First-principles data

gamma-indium(II) selenide (R3m), sheet, 1-layer slab by HSE06@PBE => calculated smallest direct gap 2.374 eV [measured: bulk InSe (rhombohedral, R3m): smallest direct gap 1.35 eV]
NaAuTe (P63/mmc), (11-20) surface, 9.4 Å film by LDA => calculated smallest direct gap 1.941 eV
trigonal zinc silicon nitride (ZnSiN2) (P3m1), (11-20) facet, d_slab = 9.2 Å by LDA => calculated smallest direct gap 1.055 eV
Al2AsSb (R3m), (11-20) surface, 10.6 Å film by PBEsol => calculated smallest direct gap 1.021 eV
wurtzite aluminium arsenide, (11-20) facet, d_slab = 10.0 Å by PBE0@PBE => calculated smallest direct gap 3.057 eV [measured: bulk AlAs (zincblende, F-43m): smallest direct gap 3.03 eV (300 K, excitonic gap, high impurity content, photoluminescence)]
Al5P3As2 (R3m), (11-20) surface, 5.9 Å film by HSE06 => calculated smallest direct gap 1.037 eV
monoclinic Bi3SbTe6 (Cm), sheet, 2-layer by HSE06@PBE => calculated smallest direct gap 0.798 eV
zinc blende indium monoantimonide, (110) facet, d_slab = 11.7 Å by LDA (VWN) => calculated smallest direct gap 0.397 eV [measured: bulk InSb (zincblende, F-43m): band gap 0.17 eV (300 K)]